Calculated properties

HSE06 ΔSCF on r2SCAN+rVV10 geometries gives a surface Zn atom (bonded to 3 O, and to O of the adsorbate; 1.6 Å below the adsorbate-free surface's top heavy atom) beside intact adsorbed hexafluoroacetylacetone (enol) on bare amorphous InGaZnO4 substrate (0.86 nm⁻² coverage) (remark: its lab check passed, but had no case like this; one small patch, and a learned potential made the glass; its calibration, in a metal, may not carry over; at best metastable, as a reacted form is lower; a bond of the surface opens) a Zn 2p3/2 core-level binding energy (CLBE, from the surface's pre-adsorption vacuum level, aligned to one measured peak) of 1027.44 eV.